Calculated properties

Within r2SCAN meta-GGA, Mg on Ga's site next to a vacancy of As in zinc-blende GaAs in F-43m (charge -2) is found to have a Ga Bader charge (one atom, 2.3 Å from the defect center) of 0.09 e, a Ga Bader charge (one atom, 2.6 Å from the defect center) of 0.40 e, a Ga Bader charge (one atom, 2.7 Å from the defect center) of 0.39 e, an As Bader charge (mean of 3 atoms, 3.2 Å from defect centre) of -0.89 e, an As Bader charge (mean of 2 atoms, 3.8 Å from defect centre) of -0.66 e and an As Bader charge (one atom, 4.0 Å from the defect center) of -0.67 e.
A nearest-neighbor Oᵢ–Ti_Ga pair in monoclinic Ga₂O₃ (q = +1, sites: Ga (6 O at 1.94–2.07 Å) and O (3 Ga at 1.84–1.94 Å)) was studied in r2SCAN meta-GGA, where its Ga Bader charge (one atom, 2.7 Å from the defect center) equals 1.95 e, its Ga Bader charge (one atom, 2.8 Å from the defect center) equals 1.92 e, its O Bader charge (mean of 2 atoms, 2.9 Å from defect centre) equals -1.27 e, its Bader charge of one Ga atom 3.0 Å from the defect center (lower value of the 2 types at that distance) equals 1.92 e, its Ga QTAIM charge (single atom, 3.0 Å from the defect centre, higher-valued of 2 site types there) equals 1.99 e and its O Bader charge (one atom, 3.0 Å from the defect center) equals -1.29 e.
Within r2SCAN on r2SCAN+rVV10 geometries, a surface Ga atom (bonded to 3 N, and to N of the adsorbate; 1.8 Å below the adsorbate-free surface's top heavy atom) beside the adsorbed product of the step NH2* + N2H4 → NHNH2* + NH3 on NH₂/H-terminated GaN(10-10) (one NH₂ on each top-layer Ga, one H on each top-layer N) (coverage 1.01 × 10¹⁴ cm⁻²) (remark: the product may have lower forms) is found to have a Ga Bader charge (ground state) of 1.64 e and a Bader charge of Ga with the core hole (hole charge included) of 1.97 e.